Calculated properties

Within MS-PBEl, a neutral Ni-on-S antisite defect (next to 1 Ni and 3 Rh) in Rh5NiS8 (space group #119) (28-atom cell, from the pure elements) (remark: doubtful: it includes the strain energy of another functional's geometry) is found to have an E_form of 2.8 eV.
Within r²SCAN+SOC, a neutral Te-on-Sn antisite defect (site 1 of 2) in PbSn3Te4 (space group #65) (32-atom cell, from the pure elements) (remark: doubtful: it includes the strain energy of another functional's geometry) is found to have an E_form of 1.5 eV.
Within BEEF-vdW, a neutral Te-on-Sb antisite (site 2 of 4) in Sb6STe8 (space group Cm) (30-atom cell, from the pure elements) (remark: doubtful: it includes the strain energy of another functional's geometry) is found to have an E_form of 1.0 eV.
Within PET-MAD-S 1.6 (machine-learned potential), a neutral Nb-on-W antisite defect in TiW2NbSe8 (space group #187) (36-atom cell, from the pure elements) (remark: doubtful: it includes the strain energy of another functional's geometry) is found to have an E_form of -1.2 eV.
A neutral Ga-on-In antisite in InGaB2As4 (space group P1) (32-atom cell, from the pure elements) was studied in optB88-vdW (remark: doubtful: it includes the strain energy of another functional's geometry), where its E_form equals -0.8 eV.
The neutral In vacancy (site 2 of 4) in In2AlAsSb2 (space group #6) (24-atom cell, from the pure elements) was studied in hybrid DFT (HSE06) (remark: doubtful), where its E_form equals 3.1 eV.
A neutral Sc-on-vanadium antisite defect in ScVCr2O6 (space group #146) (40-atom cell, from the pure elements) was studied in DFT-PBEsol, where its E_form equals -3.1 eV.
Within hybrid DFT (HSE06), a neutral Al vacancy (site 1 of 4) in Al3P2As (space group P-4m2) (48-atom cell, from the pure elements) (remark: doubtful: it includes the strain energy of another functional's geometry) is found to have an E_form of 5.8 eV.
Within MACE-MPA-0 (machine-learned potential), the neutral Hf vacancy in HfWSi (space group #62) (24-atom cell, from the pure elements) is found to have an E_form of 4.0 eV.
A neutral Ti vacancy in Sc4TiAl3 (space group P4/mmm) (32-atom cell, from the pure elements) was studied in hybrid DFT (HSE06) (remark: doubtful: it includes the strain energy of another functional's geometry), where its E_form equals 0.7 eV.
A neutral Ti vacancy (site 1 of 3) in Ti3GeO8 (space group P2) (24-atom cell, from the pure elements) was studied in rMS-RPBEl (remark: doubtful: it includes the strain energy of another functional's geometry), where its E_form equals 14.6 eV.
Within hybrid DFT (HSE06), the neutral Cu vacancy (site 2 of 4) in Mg3YCu8 (space group #8) (36-atom cell, from the pure elements) (remark: doubtful: it includes the strain energy of another functional's geometry) is found to have an E_form of 1.0 eV.